{"compound": "Ir on Cu's site in amorphous Cu50Zr50", "system": "mean over sites", "method": "RPBE on r2SCAN geometries", "remark": "not checked against measurements; a learned potential made the glass", "substitutional formation energy referenced to bulk Ir and bulk Cu [eV]": -1.48}
{"compound": "Si–O bond cleavage in SiF3-OSiH3 (a cluster model of SiO2) by H2SO4 in aqueous solution", "system": "3 additional explicit water molecules, 1 M preassociated etchant, associative pathway", "method": "ωB97M-V/C-PCM//B3LYP-D4", "remark": "this method missed its lab check", "free energy of activation ΔG_act (25 °C, max. rise from reactants or any prior minimum) [kJ/mol]": 67.0, "lg(k/s⁻¹) per bond from Eyring theory at 25 °C and c(preassociated etchant) = 1 mol/L": 1.1}
{"compound": "wurtzite GaN", "space_group": "P63mc", "system": "Sc on Ga's site", "method": "HSE06", "nearest-neighbor Sc-N distance (charge state 0) [Å]": 2.03, "magnitude of the Sc displacement from its lattice site for defect charge 0 [Å]": 0.04}
{"compound": "reaction N2H4* + I* → NH2NH* + HI* on the N/Ti-terminated TiN(100) surface", "method": "RPBE//rev-vdW-DF2", "remark": "a lower minimum lies just before the saddle", "energy barrier measured from the isolated adsorbed reactants [eV]": 1.62}
{"compound": "F on O's site in amorphous In-Ga-Zn oxide (In:Ga:Zn = 1:4:1)", "system": "at an O site originally bonded to Ga at 1.90 Å, Ga at 1.90 Å, Ga at 1.92 Å, Fermi level at the conduction band minimum, against ½F2 and ½O2", "method": "HSE06 (relaxed in HSE06)", "remark": "a learned potential made the glass; not checked against measurements; one site in one model; may include the glass's own relaxation", "E^f (q = +1) [eV]": 0.06}
{"compound": "gaseous La(OMe)2", "system": "name: dimethoxolanthanum", "method": "ωB97M-V//ωB97X-D3(BJ)", "remark": "not checked against measurements", "vertical IE [eV]": 4.88, "adiabatic ionization energy (AIE) [eV]": 4.71, "vertical electron affinity EA_v [eV]": 0.62, "adiabatic electron affinity (AEA) [eV]": 0.63, "anion vertical electron detachment energy (VEDE) [eV]": 0.69}
{"compound": "COOH(ads) on NiSi2(111) with Si termination", "method": "r2SCAN+rVV10//rev-vdW-DF2", "remark": "the same calculation in rev-vdW-DF2 missed its lab check", "formation energy referenced to gas-phase H2O, CH4 and H2 [eV]": 1.90}
{"compound": "the gas-phase dissociative electron attachment e⁻ + SiMeI → SiI⁻ + CH3", "method": "CCSD(T)//ωB97X-D3(BJ)", "remark": "not checked against measurements", "thermodynamic energy threshold E_thr at 0 K [eV]": 1.48}